When PdTh(001) surface (Pnma) (11.6 Å film) is calculated with r²SCAN, the workfunction is 2.99 eV.

When CdMnO2 (Cm) is calculated with PET-OMat-S (machine-learned potential), the θ_D from elastic constants is 277.7 K.

When a neutral Si-on-W antisite in MoSi6W2 (Fmmm) (27-atom cell, from the pure elements) is calculated with LAK (remark: doubtful: it includes the strain energy of another functional's geometry), the formation enthalpy is 5.36 eV.

When CoFe3 (P4/mmm) is calculated with GGA-PBE, the a is 4.036 Å and the unit-cell parameter c is 2.841 Å.

We ran GGA-PBE on Al2CS(11-20) surface (R-3m) (4.8 Å film) and found that its DOS near E_F (about ±0.2 eV) is 0.257 states/eV per atom.

When an atomically thin sheet of MoNb2S4Se4Ta is calculated with GGA-PBE, the average nearest-neighbour interatomic distance is 2.489 Å, the thickness between the outermost atoms is 3.467 Å, the a is 6.756 Å, the unit cell dimension b is 11.66 Å, the average distance d_avg from Mo to the 6 nearest atoms is 2.508 Å and the average distance d_avg from Ta to the 6 nearest atoms is 2.533 Å.

When C2FSc3(11-20) surface (P-3m1) (5.0 Å film) is calculated with GGA-PBEsol, the theoretical E_g (direct) is 0.271 eV.

When Ge substituting for N (site 2 of 5) in Ga6N5P (P3m1) (1 in 15) is calculated with r²SCAN, the energy of substitution is 3.91 eV.